Computed values

Q: What does DFT-r2SCAN give for Cd-substituted wurtzite ZnO (8.33% cation-site substitution) ((0001) film, 0% epitaxial strain, one Zn44Cd4O48 SQS supercell) (remark: not checked against measurements)?
A: The open-circuit longitudinal sound velocity along the c axis is 6.23 km s⁻¹.